First-principles data

- AlAsO4 (P21): DFT-HSE06 relative energy E_rel (reference: C2221 ordering) 201.9 meV per atom